Calculations on Ba$_5$Sb$_3$ [#193] with r²SCAN+rVV10 yield a vibrational Helmholtz free energy at 50 K of 12 meV/atom, a vibrational Helmholtz free energy at 100 K of 1 meV/atom, a vibrational Helmholtz free energy at 200 K of -35 meV/atom, a vibrational Helmholtz free energy at 298 K of -84 meV/atom, a vibrational Helmholtz free energy at 600 K of -278 meV/atom and a vibrational Helmholtz free energy at 1000 K of -596 meV/atom.

With r²SCAN, we obtain for LaGaOSe2 [Pca21] a vibrational Helmholtz free energy at 50 K of 34 meV/atom, a vibrational Helmholtz free energy at 100 K of 30 meV/atom, a vibrational Helmholtz free energy at 200 K of 11 meV/atom, a vibrational Helmholtz free energy at 298 K of -18 meV/atom, a vibrational Helmholtz free energy at 600 K of -150 meV/atom and a vibrational Helmholtz free energy at 1000 K of -384 meV/atom.

With r²SCAN+rVV10, we obtain for GeSi$_2$Se$_6$ [#15] a vibrational Helmholtz free energy at 50 K of 35 meV/atom, a vibrational Helmholtz free energy at 100 K of 30 meV/atom, a vibrational Helmholtz free energy at 200 K of 9 meV/atom, a vibrational Helmholtz free energy at 298 K of -22 meV/atom, a vibrational Helmholtz free energy at 600 K of -159 meV/atom and a vibrational Helmholtz free energy at 1000 K of -398 meV/atom.

With r²SCAN, we obtain for MgCr$_2$V$_2$S$_8$ [#44] a vibrational Helmholtz free energy at 50 K of 45 meV/atom, a vibrational Helmholtz free energy at 100 K of 43 meV/atom, a vibrational Helmholtz free energy at 200 K of 30 meV/atom, a vibrational Helmholtz free energy at 298 K of 8 meV/atom, a vibrational Helmholtz free energy at 600 K of -99 meV/atom and a vibrational Helmholtz free energy at 1000 K of -300 meV/atom.

With r²SCAN+rVV10, we obtain for chalcopyrite InAlAs$_2$ a vibrational Helmholtz free energy at 50 K of 35 meV/atom, a vibrational Helmholtz free energy at 100 K of 31 meV/atom, a vibrational Helmholtz free energy at 200 K of 13 meV/atom, a vibrational Helmholtz free energy at 298 K of -16 meV/atom, a vibrational Helmholtz free energy at 600 K of -146 meV/atom and a vibrational Helmholtz free energy at 1000 K of -377 meV/atom.

With r²SCAN, we obtain for Ag$_3$GeSe$_2$S$_2$ [#5] a vibrational Helmholtz free energy at 50 K of 26 meV/atom, a vibrational Helmholtz free energy at 100 K of 19 meV/atom, a vibrational Helmholtz free energy at 200 K of -8 meV/atom, a vibrational Helmholtz free energy at 298 K of -45 meV/atom, a vibrational Helmholtz free energy at 600 K of -203 meV/atom and a vibrational Helmholtz free energy at 1000 K of -472 meV/atom.

With r²SCAN+rVV10, we obtain for Sn3Te4 [R-3m] a vibrational Helmholtz free energy at 50 K of 15 meV/atom, a vibrational Helmholtz free energy at 100 K of 6 meV/atom, a vibrational Helmholtz free energy at 200 K of -27 meV/atom, a vibrational Helmholtz free energy at 298 K of -72 meV/atom, a vibrational Helmholtz free energy at 600 K of -254 meV/atom and a vibrational Helmholtz free energy at 1000 K of -555 meV/atom.

With r²SCAN, we obtain for Sr3CdPtO6 [R-3c] a vibrational Helmholtz free energy at 50 K of 52 meV/atom, a vibrational Helmholtz free energy at 100 K of 50 meV/atom, a vibrational Helmholtz free energy at 200 K of 38 meV/atom, a vibrational Helmholtz free energy at 298 K of 17 meV/atom, a vibrational Helmholtz free energy at 600 K of -86 meV/atom and a vibrational Helmholtz free energy at 1000 K of -280 meV/atom.

With r²SCAN+U, we obtain for AgMn$_3$O$_8$ [#12] a vibrational Helmholtz free energy at 50 K of 68 meV/atom, a vibrational Helmholtz free energy at 100 K of 66 meV/atom, a vibrational Helmholtz free energy at 200 K of 57 meV/atom, a vibrational Helmholtz free energy at 298 K of 39 meV/atom, a vibrational Helmholtz free energy at 600 K of -48 meV/atom and a vibrational Helmholtz free energy at 1000 K of -220 meV/atom.

Calculations on KPrTe$_2$ [#166] with r²SCAN+rVV10 yield a vibrational Helmholtz free energy at 50 K of 17 meV/atom, a vibrational Helmholtz free energy at 100 K of 9 meV/atom, a vibrational Helmholtz free energy at 200 K of -20 meV/atom, a vibrational Helmholtz free energy at 298 K of -62 meV/atom, a vibrational Helmholtz free energy at 600 K of -235 meV/atom and a vibrational Helmholtz free energy at 1000 K of -524 meV/atom.

Calculations on Y2BeO4 [Pnma] with r²SCAN yield a vibrational Helmholtz free energy at 50 K of 75 meV/atom, a vibrational Helmholtz free energy at 100 K of 73 meV/atom, a vibrational Helmholtz free energy at 200 K of 66 meV/atom, a vibrational Helmholtz free energy at 298 K of 51 meV/atom, a vibrational Helmholtz free energy at 600 K of -28 meV/atom and a vibrational Helmholtz free energy at 1000 K of -188 meV/atom.

With r²SCAN, we obtain for pyrite-type ZnS$_2$ a vibrational Helmholtz free energy at 50 K of 39 meV/atom, a vibrational Helmholtz free energy at 100 K of 36 meV/atom, a vibrational Helmholtz free energy at 200 K of 21 meV/atom, a vibrational Helmholtz free energy at 298 K of -5 meV/atom, a vibrational Helmholtz free energy at 600 K of -126 meV/atom and a vibrational Helmholtz free energy at 1000 K of -344 meV/atom.

With r²SCAN+rVV10, we obtain for bulk Janus 3R-MoSeS a vibrational Helmholtz free energy at 50 K of 46 meV/atom, a vibrational Helmholtz free energy at 100 K of 44 meV/atom, a vibrational Helmholtz free energy at 200 K of 32 meV/atom, a vibrational Helmholtz free energy at 298 K of 11 meV/atom, a vibrational Helmholtz free energy at 600 K of -94 meV/atom and a vibrational Helmholtz free energy at 1000 K of -292 meV/atom.

Calculations on YbAgO2 [R-3m] with r²SCAN yield a vibrational Helmholtz free energy at 50 K of 49 meV/atom, a vibrational Helmholtz free energy at 100 K of 45 meV/atom, a vibrational Helmholtz free energy at 200 K of 29 meV/atom, a vibrational Helmholtz free energy at 298 K of 4 meV/atom, a vibrational Helmholtz free energy at 600 K of -112 meV/atom and a vibrational Helmholtz free energy at 1000 K of -323 meV/atom.

With r²SCAN, we obtain for Sm(OH)$_2$Cl [#62] a vibrational Helmholtz free energy at 50 K of 136 meV/atom, a vibrational Helmholtz free energy at 100 K of 134 meV/atom, a vibrational Helmholtz free energy at 200 K of 124 meV/atom, a vibrational Helmholtz free energy at 298 K of 108 meV/atom, a vibrational Helmholtz free energy at 600 K of 27 meV/atom and a vibrational Helmholtz free energy at 1000 K of -130 meV/atom.

With r²SCAN, we obtain for RbY3F10 [Fm-3m] a vibrational Helmholtz free energy at 50 K of 46 meV/atom, a vibrational Helmholtz free energy at 100 K of 44 meV/atom, a vibrational Helmholtz free energy at 200 K of 32 meV/atom, a vibrational Helmholtz free energy at 298 K of 10 meV/atom, a vibrational Helmholtz free energy at 600 K of -96 meV/atom and a vibrational Helmholtz free energy at 1000 K of -296 meV/atom.

With r²SCAN+U, we obtain for RbMnF4·H2O [C2/c] a vibrational Helmholtz free energy at 50 K of 108 meV/atom, a vibrational Helmholtz free energy at 100 K of 105 meV/atom, a vibrational Helmholtz free energy at 200 K of 92 meV/atom, a vibrational Helmholtz free energy at 298 K of 72 meV/atom, a vibrational Helmholtz free energy at 600 K of -26 meV/atom and a vibrational Helmholtz free energy at 1000 K of -206 meV/atom.

With r²SCAN, we obtain for CuAlGeSe$_4$ [#82] a vibrational Helmholtz free energy at 50 K of 32 meV/atom, a vibrational Helmholtz free energy at 100 K of 27 meV/atom, a vibrational Helmholtz free energy at 200 K of 7 meV/atom, a vibrational Helmholtz free energy at 298 K of -23 meV/atom, a vibrational Helmholtz free energy at 600 K of -160 meV/atom and a vibrational Helmholtz free energy at 1000 K of -401 meV/atom.

With r²SCAN, we obtain for Rb$_2$ThSi$_3$O$_9$ [#176] a vibrational Helmholtz free energy at 50 K of 77 meV/atom, a vibrational Helmholtz free energy at 100 K of 74 meV/atom, a vibrational Helmholtz free energy at 200 K of 61 meV/atom, a vibrational Helmholtz free energy at 298 K of 41 meV/atom, a vibrational Helmholtz free energy at 600 K of -55 meV/atom and a vibrational Helmholtz free energy at 1000 K of -234 meV/atom.

With r²SCAN, we obtain for Tb$_3$FeAlS$_7$ [#173] a vibrational Helmholtz free energy at 50 K of 38 meV/atom, a vibrational Helmholtz free energy at 100 K of 34 meV/atom, a vibrational Helmholtz free energy at 200 K of 18 meV/atom, a vibrational Helmholtz free energy at 298 K of -9 meV/atom, a vibrational Helmholtz free energy at 600 K of -133 meV/atom and a vibrational Helmholtz free energy at 1000 K of -356 meV/atom.

With r²SCAN, we obtain for Ca3Ni7B2 [R-3m] a vibrational Helmholtz free energy at 50 K of 46 meV/atom, a vibrational Helmholtz free energy at 100 K of 44 meV/atom, a vibrational Helmholtz free energy at 200 K of 31 meV/atom, a vibrational Helmholtz free energy at 298 K of 8 meV/atom, a vibrational Helmholtz free energy at 600 K of -101 meV/atom and a vibrational Helmholtz free energy at 1000 K of -303 meV/atom.

With r²SCAN, we obtain for NaCuO$_2$ [#12] a vibrational Helmholtz free energy at 50 K of 64 meV/atom, a vibrational Helmholtz free energy at 100 K of 63 meV/atom, a vibrational Helmholtz free energy at 200 K of 53 meV/atom, a vibrational Helmholtz free energy at 298 K of 36 meV/atom, a vibrational Helmholtz free energy at 600 K of -52 meV/atom and a vibrational Helmholtz free energy at 1000 K of -225 meV/atom.

With r²SCAN, we obtain for BiRhTiO6 [P312] a vibrational Helmholtz free energy at 50 K of 63 meV/atom, a vibrational Helmholtz free energy at 100 K of 62 meV/atom, a vibrational Helmholtz free energy at 200 K of 52 meV/atom, a vibrational Helmholtz free energy at 298 K of 36 meV/atom, a vibrational Helmholtz free energy at 600 K of -52 meV/atom and a vibrational Helmholtz free energy at 1000 K of -225 meV/atom.

Calculations on Ca3ScRhO6 [R-3c] with r²SCAN yield a vibrational Helmholtz free energy at 50 K of 61 meV/atom, a vibrational Helmholtz free energy at 100 K of 60 meV/atom, a vibrational Helmholtz free energy at 200 K of 52 meV/atom, a vibrational Helmholtz free energy at 298 K of 36 meV/atom, a vibrational Helmholtz free energy at 600 K of -51 meV/atom and a vibrational Helmholtz free energy at 1000 K of -222 meV/atom.